Computed values

[r2SCAN+D3(BJ)] CuAgGa2Br8 (C2) (remark: without LO-TO splitting): top optical phonon = 277 cm-1
[DD-PBE0] Bi2GeO5 (Cmc21, orthorhombic): calculated band gap = 4.1 eV; vs experiment: Bi2GeO5 (orthorhombic, Cmc21): optical gap = 3.35 eV (powder, nanostructure, from absorption edge near 370 nm, nanosheet microflowers, UV-vis diffuse reflectance)
[mBJ] Cd2Be2S3Se (Amm2, orthorhombic): hole mass (harmonic mean over directions) = 0.593 m_e
[DFT-HSE06] HfCu4Zn (F-43m, cubic): volume = 14 Å³/atom
[DFT (LDA)] SrCaI3Br (C2/m, monoclinic) (remark: doubtful: it includes the strain energy of another functional's geometry): energy of formation = -2.1 eV/atom
[SevenNet-0 (machine-learned potential)] vanadium mononitride (P-62m, hexagonal): lowest optical phonon at the zone centre (negative if imaginary) = -123.2 cm⁻¹
[DFT-PBEsol] TiPt3 (I4/mmm): calculated band gap = 0.0 eV
[DFT-PBEsol] ZrRuGa (P-62m, hexagonal): volume = 16 Å³/atom
[PET-OMAD-S (machine-learned potential)] La3SnO (Pm-3m, cubic): longitudinal speed of sound in a polycrystal = 3.734 km/s, transverse speed of sound in a polycrystal = 1.853 km/s, elastic Debye temperature = 211.1 K
[DFT-PBEsol] wurtzite manganese monoxide (remark: not the ground state): density of states within about 0.2 eV of the Fermi level = 0.157 states/eV per atom, mean Fermi velocity = 1.676 10⁵ m/s, spin polarisation near the Fermi level = 11.38 %, largest spin moment on one atom = 4.130 μB; vs experiment: MnO (Fm-3m): ordered moment = 4.58 μB (for Mn)
[PBEsol+SOC] K3ClBr2 (P-3m1, trigonal): calculated smallest direct gap = 4.277 eV
[HSE06+D3(BJ)] BSeF (R3m, rhombohedral): calculated band gap = 4.1 eV
[DFT-r2SCAN] ScHfN2 (P4/mmm, tetragonal): phonon-limited resistivity at 300 K = 10 μΩ cm
[rVV10] Zr3S3SeTe2 (Cm, monoclinic), +1.5% biaxial strain in the (001) plane: energy relative to the unstrained cell = 4.799 meV/atom, mean in-plane stress, positive in tension = 1.830 GPa
[SOGGA11] TiCu2Ga (F-43m): volume = 15 Å³/atom
[SevenNet-l3i5 (machine-learned potential)] K2CdPbO4 (P2/m, monoclinic): volume = 16 Å³/atom
[TASK] B19′ NiTi, +2% uniaxial strain along [100], other dimensions held: density of states within about 0.2 eV of the Fermi level = 0.487 states/eV per atom, mean Fermi velocity = 2.962 10⁵ m/s
[DFT (LDA)] B2PN (R3m): volume = 9 Å³/atom
[SevenNet-l3i5 (machine-learned potential)] CrAu3 (Pm-3m, cubic): shear modulus (Hill average) = 17.46 GPa, Young's modulus (Hill average) = 50.08 GPa, elastic constant C11 = 141.6 GPa, elastic constant C12 = 118.1 GPa, elastic constant C44 = 22.74 GPa, Poisson's ratio (Hill average) = 0.434
[r2SCAN+rVV10] NbMo2Se2Te4 (P3m1, trigonal): density of states within about 0.2 eV of the Fermi level = 0.494 states/eV per atom
[DFT-PBEsol] TiGaSi (Cmcm, orthorhombic), +1.6% uniaxial strain along [010] (remark: without LO-TO splitting): top optical phonon = 402 cm-1
[DFT-PBEsol] chalcopyrite ZnGeP2 (I-42d): lowest optical phonon at the zone centre (negative if imaginary) = 93.15 cm⁻¹
[r2SCAN+D3(BJ)] AsSeCl (P3m1, trigonal), +1.5% biaxial strain in the (0001) plane: calculated band gap = 1.2 eV
[MVS] zinc-blende MgSe (F-43m), -2.4% biaxial strain in the (111) plane: calculated band gap = 4.0 eV; vs experiment: unstrained MgSe (zinc blende, F-43m): band gap = 4.05 eV (300 K)